Q: What does vdW-DF2 give for rock-salt RbCl (Fm-3m, #225)?
A: The calculated minimum direct energy gap is 4.555 eV.
Experimentally, it has a band gap of 8.2 eV (rocksalt, 80 K, direct, Γ15(3/2)-Γ1 interband threshold, optical absorption).